Simulation summary

* (101) face of alpha-cristobalite SiO2 carrying 4.9 hydroxyls per square nanometre as single silanols, C atom (bonded to 3 H and C; one of 5 alike) of intact adsorbed Ta(OEt)5, areal coverage of 0.61 per square nanometer: r²SCAN ΔSCF on r²SCAN+rVV10 geometries (remark: its lab check passed, but had no case like this) C 1s core-electron binding energy (CEBE) from the adsorbate-free substrate's vacuum level on a scale anchored to one measured line 290.01 eV